hybrid DFT (HSE06) predicts that a vacancy on the Si sublattice neighboring an As atom occupying a Si lattice site in 4H-SiC (4H polytype, charge -1, spin 1, on the quasi-cubic site of Si and the quasi-cubic site of Si, about C1 symmetry, nucleus: Si with 4 C at 1.83 to 1.90 Å, 1.83 Å from the atom with the most spin, the lower in isotropic coupling's size of 2 such) has a net spin on the atom (in its Voronoi cell) of 0.005 electrons, a net s spin on the atom (in its PAW sphere) of -0.004 electrons, a net p spin on the atom (in its PAW sphere) of -0.008 electrons and a net d spin on the atom (in its PAW sphere) of 0.010 electrons.
hybrid DFT (HSE06) predicts that Au on Si's site in diamond cubic Si (space group Fd-3m) (charge +1, spin 1, about Cs symmetry, nucleus: Si with 3 Si at 2.34 to 2.35 Å and 1 Au at 2.44 Å, 2.44 Å from the atom with the most spin) (remark: the ground state is unsure) has a net spin on the atom (in its Voronoi cell) of 0.282 electrons, a net s spin on the atom (in its PAW sphere) of 0.012 electrons, a net p spin on the atom (in its PAW sphere) of 0.107 electrons and a net d spin on the atom (in its PAW sphere) of 0.004 electrons.
PBEsol on HSE06 geometries gives a Sc atom occupying a Si lattice site in low quartz (SiO₂) (charge 0, spin 1/2, about C1 symmetry, nucleus: Si with 4 O at 1.60 to 1.63 Å, 4.17 Å from the atom with the most spin) (remark: HSE06, which gave the structure, may spread the hole too far) a net spin on the atom (in its Voronoi cell) of 0.000 electrons.
r2SCAN on HSE06 geometries gives interstitial F neighboring a vacancy on the Ge sublattice in zinc blende SiGe (space group F-43m) (an ordered alloy, charge -1, spin 1, about Cs symmetry, nucleus: Si with 4 Ge at 2.39 to 2.40 Å, 2.39 Å from the atom with the most spin, mean of 2 alike) a net spin on the atom (in its Voronoi cell) of 0.035 electrons.
PBEsol on HSE06 geometries gives a vacancy on the O sublattice neighboring a Ti atom occupying a Hf lattice site in baddeleyite-type HfO₂ (charge 0, spin 1, on the O site with 3 Hf at a mean 2.08 Å, about C1 symmetry, nucleus: Hf with 6 O at 2.03 to 2.16 Å, 4.08 Å from the atom with the most spin) a net spin on the atom (in its Voronoi cell) of 0.138 electrons.
r2SCAN on HSE06 geometries predicts that a vacancy of O next to a vacancy of O in cubic Y2O3 (space group Ia-3) (charge -1, spin 1/2, about C2 symmetry, nucleus: Y with 5 O at 2.23 to 2.33 Å, 3.56 Å from the atom with the most spin, mean of 2 alike) has a net spin on the atom (in its Voronoi cell) of -0.001 electrons.
PBEsol on HSE06 geometries gives Si on N's site next to interstitial O in β-Si3N4 (space group P63/m) (charge 0, spin 1/2, on the N site with 3 Si at a mean 1.74 Å, about C1 symmetry, nucleus: Si with 1 O at 1.65 Å and 3 N at 1.70 to 1.81 Å, 2.64 Å from the atom with the most spin) (remark: this charge is never the stable one) a net spin on the atom (in its Voronoi cell) of 0.042 electrons.
PBEsol on HSE06 geometries predicts that interstitial F next to interstitial F in wurtzite GaN (space group P63mc) (charge -1, spin 1/2, about Cs symmetry, nucleus: Ga with 4 N at 1.90 to 1.97 Å, 1.9 Å from the atom with the most spin, mean of 2 alike) has a net spin on the atom (in its Voronoi cell) of -0.005 electrons.